{"compound": "bare monoclinic HfO2(-111)", "system": "ligand transfer O* + NbF5 → O-NbF4* + F*, which hands F to a top Hf atom (originally bonded to 6 O), 1.31 nm² cell", "method": "r²SCAN+rVV10", "F-Hf separation at the saddle point (bond formed in the reaction) [Å]": 1.96, "Nb-O separation at the saddle point (bond formed in the reaction) [Å]": 1.80, "interatomic Nb-F distance in the activated complex (bond cleaved by the reaction) [Å]": 2.97, "lower bound on the barrier's imaginary frequency along the reaction coordinate at the transition state [1/cm]": 61}